First-principles data

| crystal | symmetry | method | DOS near EF (about ±0.2 eV) [states/eV per atom] |
|---|---|---|---|
| Nb2ZrSiC4 | R3m, #160 | optPBE-vdW | 0.212 |